{"compound": "HfO2", "space_group": "Pca21", "system": "Si on Hf's site next to Y on Hf's site, in its lowest form at each charge", "method": "DD-r2SCAN", "remark": "the pair may not be bound; not checked against measurements", "(−/3−) thermodynamic transition level above the valence band edge [eV]": 5.77, "pressure derivative of the (-1/-3) level position above the valence-band maximum [meV/GPa]": 23, "pressure coefficient of E_C − ε(-1/-3) [meV/GPa]": -11}